When an O atom (bonded to 4 Zn at 1.93 to 1.98 Å) in amorphous Ga-Zn mixed oxide with a molar Ga-to-Zn ratio of 1:5 (defect-free, quenched sample 4) is calculated with r2SCAN (remark: such values missed their lab check; a learned potential made the glass), the C_Q (e²qQ/h) of ¹⁷O is 1.59 MHz and the quadrupolar asymmetry parameter η_Q is 0.56.

When an O atom (bonded to 4 In; 2.97 Å from the defect) at interstitial H (charge -1; as a hydroxyl; nearest metals In at 2.6 Å, In at 2.7 Å, In at 2.7 Å, In at 3.0 Å and In at 3.1 Å) in amorphous In-Zn mixed oxide with a molar In-to-Zn ratio of 5:1 is calculated with LAK on r2SCAN geometries (remark: such values missed their lab check; a learned potential made the glass; it may ionize in a larger cell; metals trap two of the electrons, and in HSE06 such forms are almost never as stable as charge +1; includes a lasting rearrangement of the glass), the C_Q (e²qQ/h) of ¹⁷O is -1.86 MHz.

We ran HSE06 on r2SCAN geometries on an O atom (bonded to 1 In, 1 Ga and 2 Zn; 2.70 Å from the defect) at an O vacancy holding one H (charge +1; as H on metal; the missing O was bonded to 3 In and 1 Zn; nearest metals In at 2.0 Å, Zn at 2.3 Å, In at 2.4 Å, In at 2.5 Å and Zn at 2.8 Å) in non-crystalline In–Ga–Zn oxide with [In]:[Ga]:[Zn] = 2:1:3 (remark: such values missed their lab check; a learned potential made the glass) and found that its C_Q (e²qQ/h) of ¹⁷O is 2.01 MHz.

When an O atom (bonded to 2 In and 1 Ga at 1.80 to 2.31 Å) in amorphous In-Ga mixed oxide with a molar In-to-Ga ratio of 1:2 (defect-free, quenched sample 8) is calculated with r2SCAN (remark: such values missed their lab check; a learned potential made the glass), the C_Q (e²qQ/h) of ¹⁷O is 4.82 MHz and the quadrupolar asymmetry parameter η_Q is 0.60.

We ran HSE06 on r2SCAN geometries on an O atom (bonded to 1 In and 3 Zn; 3.64 Å from the defect) at an O vacancy (charge +2; the missing O was bonded to 1 In and 3 Zn; nearest metals Zn at 2.2 Å, Zn at 2.4 Å, Zn at 2.4 Å, In at 2.6 Å and Zn at 3.1 Å) in amorphous In-Zn mixed oxide with a molar In-to-Zn ratio of 1:3 (remark: such values missed their lab check; a learned potential made the glass) and found that its C_Q (e²qQ/h) of ¹⁷O is -3.74 MHz.

When an O atom (bonded to 1 Ga and 3 Zn; 2.99 Å from the defect) at an O vacancy (charge 0; the missing O was bonded to 1 Ga and 3 Zn; nearest metals Zn at 1.5 Å, Ga at 1.7 Å, Zn at 2.2 Å, Zn at 2.2 Å and Zn at 3.3 Å) in amorphous Ga-Zn oxide (Ga:Zn = 1:2) is calculated with HSE06 on r2SCAN geometries (remark: such values missed their lab check; a learned potential made the glass; the sign means little, as η is near 1), the C_Q (e²qQ/h) of ¹⁷O is 1.65 MHz.

When an O atom (of a hydroxyl; neighbours Ga at 2.02 Å (which has 5 O), Ga at 2.04 Å (5 O); H at 0.967 Å; 0.97 Å from the defect) at interstitial H (charge -1; as a hydroxyl; nearest metals Ga at 2.4 Å, Ga at 2.5 Å, Ga at 2.9 Å, Ga at 3.0 Å and Ga at 3.2 Å) in amorphous Ga-Zn oxide (Ga:Zn = 5:1) is calculated with HSE06 on r2SCAN geometries (remark: such values missed their lab check; a learned potential made the glass; metals trap two of the electrons; includes a lasting rearrangement of the glass), the C_Q (e²qQ/h) of ¹⁷O is -7.21 MHz and the quadrupolar asymmetry parameter η_Q is 0.18.

We ran r2SCAN on an O atom (bonded to 2 In, 1 Ga and 1 Zn; to 3 In and 1 Ga without the defect; 2.74 Å from the defect) at interstitial H (charge -1; as H on metal; nearest metals In at 1.9 Å, In at 2.1 Å, Ga at 2.3 Å, Ga at 2.6 Å and In at 2.8 Å) in non-crystalline In–Ga–Zn oxide with [In]:[Ga]:[Zn] = 10:1:1 (remark: such values missed their lab check; a learned potential made the glass; usually not the lowest form at this charge; the sign means little, as η is near 1) and found that its C_Q (e²qQ/h) of ¹⁷O is 1.93 MHz and its quadrupolar asymmetry parameter η_Q is 0.96.

We ran HSE06 on r2SCAN geometries on an O atom (bonded to 4 In at 2.07 to 2.36 Å) in amorphous In-Ga mixed oxide with a molar In-to-Ga ratio of 3:1 (defect-free, quenched sample 5) (remark: such values missed their lab check; a learned potential made the glass) and found that its C_Q (e²qQ/h) of ¹⁷O is 2.37 MHz.

We ran HSE06 on r2SCAN geometries on an O atom (bonded to 2 Ga and 2 Zn; 3.26 Å from the defect) at interstitial H (charge +1; as a hydroxyl; nearest metals Zn at 2.3 Å, Ga at 2.5 Å, Ga at 2.6 Å, Zn at 2.7 Å and Ga at 3.1 Å) in non-crystalline In–Ga–Zn oxide with [In]:[Ga]:[Zn] = 1:3:6 (remark: such values missed their lab check; a learned potential made the glass) and found that its C_Q (e²qQ/h) of ¹⁷O is -4.25 MHz.

We ran LAK on r2SCAN geometries on an O atom (bonded to 3 Ga; 2.73 Å from the defect) at an O vacancy (charge +2; the missing O was bonded to 2 Ga and 1 Zn; nearest metals Ga at 1.9 Å, Zn at 2.1 Å, Ga at 2.6 Å, Ga at 3.4 Å and Ga at 3.4 Å) in non-crystalline In–Ga–Zn oxide with [In]:[Ga]:[Zn] = 1:4:1 (remark: such values missed their lab check; a learned potential made the glass; includes a lasting rearrangement of the glass) and found that its C_Q (e²qQ/h) of ¹⁷O is 5.35 MHz.

We ran LAK on r2SCAN geometries on an O atom (neighbours Ga at 1.85 Å (which has 5 O), Zn at 1.89 Å (4 O), Ga at 1.97 Å (4 O); 2.52 Å from the defect) at an O vacancy holding one H (charge +1; as H on metal; the missing O was bonded to 2 Ga and 1 Zn; nearest metals Ga at 1.6 Å, Zn at 1.9 Å, Ga at 2.1 Å, Zn at 3.4 Å and Zn at 3.7 Å) in amorphous Ga-Zn mixed oxide with a molar Ga-to-Zn ratio of 2:1 (remark: such values missed their lab check; a learned potential made the glass) and found that its C_Q (e²qQ/h) of ¹⁷O is 4.49 MHz and its quadrupolar asymmetry parameter η_Q is 0.63.

We ran HSE06 on r2SCAN geometries on an O atom (bonded to 2 In and 2 Zn; 3.40 Å from the defect) at an O vacancy with one H 3.5 Å away (charge -1; as H on metal; the missing O was bonded to 1 In and 3 Zn; the metals nearest to the vacant site are In at 1.6 Å, Zn at 1.9 Å, Zn at 2.6 Å, Zn at 2.6 Å and Zn at 3.0 Å) in amorphous In-Zn mixed oxide with a molar In-to-Zn ratio of 1:5 (remark: such values missed their lab check; a learned potential made the glass; metals trap two of the electrons, and in HSE06 such forms are almost never as stable as charge +1; includes a lasting rearrangement of the glass) and found that its C_Q (e²qQ/h) of ¹⁷O is 1.51 MHz.

We ran HSE06 on r2SCAN geometries on an O atom (bonded to 3 Ga at 1.85 to 2.04 Å) in amorphous Ga-Zn oxide (Ga:Zn = 1:1) (defect-free, quenched sample 7) (remark: such values missed their lab check; a learned potential made the glass) and found that its C_Q (e²qQ/h) of ¹⁷O is 3.55 MHz.

We ran LAK on r2SCAN geometries on an O atom (bonded to 2 In and 2 Zn; 3.19 Å from the defect) at an O vacancy holding one H (charge +1; as H on metal; the missing O was bonded to 1 In, 2 Ga and 1 Zn; nearest metals Ga at 1.8 Å, Zn at 2.2 Å, In at 2.4 Å, Ga at 3.1 Å and Zn at 3.5 Å) in non-crystalline In–Ga–Zn oxide with [In]:[Ga]:[Zn] = 2:3:1 (remark: such values missed their lab check; a learned potential made the glass; includes a lasting rearrangement of the glass) and found that its C_Q (e²qQ/h) of ¹⁷O is -3.16 MHz.

We ran HSE06 on r2SCAN geometries on an O atom (bonded to 1 In and 2 Ga at 1.86 to 2.13 Å) in amorphous In-Ga mixed oxide with a molar In-to-Ga ratio of 1:5 (defect-free, quenched sample 8) (remark: such values missed their lab check; a learned potential made the glass) and found that its C_Q (e²qQ/h) of ¹⁷O is 3.95 MHz.